DFT results

r2SCAN+rVV10 run on wurtzite AlP, 180° domain wall, (31-40) wall plane, an IDB* with a kink every 3½ cells, whose step moves those kinks (remark: not checked against measurements; small changes of the gap are unreliable) finished: calculated band gap (of a single domain, on the supercell's k-mesh) = 2.26 eV, calculated band gap (with the walls, on the supercell's k-mesh) = 2.25 eV, valence band edge relative to a single domain's = 0.01 eV, conduction band edge relative to a single domain's = 0.00 eV
DFT-LDA run on SrTiO3 perovskite, (001) film clamped to the lattice of SrNbO3, space group Ima2 (remark: not checked against measurements) finished: calculated band gap = 2.38 eV
GGA-PBEsol run on h-BN-like ZnO with 41.7% Mg substitution on the cation sublattice, layers constrained to be planar, stress-free, one quasi-random Zn28Mg20O48 cell (remark: the same calculation in HSE06 missed its lab check) finished: calculated band gap (counting any defect levels) = 1.52 eV
HSE06 hybrid DFT run on P42/nmc ZrO2 containing 6.25 cation% La, 3.12 cation% Ti and compensating vacancies on 1.56% of O sites, stress-free, one quasi-random Zr29La2TiO63 cell (remark: not checked against measurements; the tetragonal cell is distorted, and is tetragonal only on average) finished: calculated band gap (counting any defect levels) = 5.36 eV